First-principles data

| crystal | symmetry | case | functional | remark | surface energy [J/m2] |
|---|---|---|---|---|---|
| (100)-oriented defect chalcopyrite ZnIn$_{2}$Te$_{4}$ surface | - | - | r2SCAN meta-GGA | - | 0.38 |
| (010)-oriented LiYB surface | #63 | - | r2SCAN meta-GGA | - | 0.60 |
| (111)-oriented YTaN$_{2}$ surface | #62 | - | r2SCAN meta-GGA | - | 1.77 |
| (150)-oriented Ta$_{7}$W$_{5}$ surface | #65 | - | r2SCAN meta-GGA | - | 3.18 |
| Hf4CuSi4 | C2/m | (20-1) surface | r2SCAN meta-GGA | - | 1.86 |
| Ca2TbRuO6 | P21/c | (010) surface | r2SCAN meta-GGA | - | 1.33 |
| Hf6C | R-3 | (11-23) surface | r2SCAN meta-GGA | - | 2.13 |
| (20$\bar{1}$)-oriented χ-Fe$_{5}$C$_{2}$ surface | - | - | r2SCAN meta-GGA | - | 2.17 |
| (11$\bar{2}$3)-oriented Mg$_{4}$Te$_{3}$S surface | #160 | - | r2SCAN+rVV10 | - | 0.56 |
| (101)-oriented CdZnSi$_{2}$As$_{4}$ surface | #82 | - | r2SCAN+rVV10 | - | 0.86 |
| Nb2Cr2C3 | C2/m | (31-1) surface, no spin | GGA-PBEsol | - | 2.17 |
| (110)-oriented MnFeAl surface | #129 | - | r2SCAN meta-GGA | - | 1.71 |
| (010)-oriented Y$_{5}$SbSe$_{4}$ surface | #71 | - | r2SCAN meta-GGA | - | 0.51 |
| (010)-oriented TlIn$_{2}$GaTe$_{4}$ surface | #23 | - | r2SCAN meta-GGA | - | 0.17 |
| Cu2SnTeS2 | Imm2 | (101) surface | r2SCAN meta-GGA | may be polar | 0.25 |
| Cu2ZnSiS4 | Pc | (010) surface | r2SCAN+rVV10 | - | 0.53 |
| (011)-oriented InOF surface | #70 | - | r2SCAN meta-GGA | - | 0.89 |
| (01$\bar{1}$8)-oriented In$_{3}$S surface | #166 | - | r2SCAN+rVV10 | - | 0.48 |
| (111)-oriented Zr$_{4}$N surface | #10 | - | r2SCAN meta-GGA | - | 2.01 |
| (10$\bar{1}$0)-oriented gamma-In$_{2}$Se$_{3}$ surface | - | - | r2SCAN meta-GGA | - | 0.37 |
| BaZn | Pnma | (001) surface | r2SCAN meta-GGA | - | 0.49 |
| (001)-oriented orthorhombic BiCrO$_{3}$ surface | - | - | r2SCAN+U | - | 1.18 |
| (101)-oriented marcasite-type RuTe$_{2}$ surface | - | - | r2SCAN meta-GGA | - | 0.74 |
| (20$\bar{1}$)-oriented Bi$_{5}$Cu$_{4}$S$_{10}$ surface | #12 | - | GGA-PBEsol | - | 0.28 |